Calculated properties

Crystal  Symmetry  Case  Method  Remark  Result
ordered K₀.₆Na₀.₄Cl(100) slab  Immm, No. 71  t_film = 8.3 Å  GGA-PBEsol  -  electron affinity χ 1.60 eV
GeSb₂SeTe₃  R3m, No. 160  two-dimensional crystal, 1L  rev-vdW-DF2  doubtful  electron affinity χ 5.04 eV
ScTaGe₄  F222, No. 22  -  r²SCAN  -  electronic DOS in a window of about ±0.2 eV centered on the Fermi energy 0.318 states/eV per atom
Pb₂CdS₂Se(101̄0) slab  P3̄m1, No. 164  t_film = 10.7 Å  SevenNet-0 (machine-learned potential)  -  surface energy per unit area 0.28 J/m²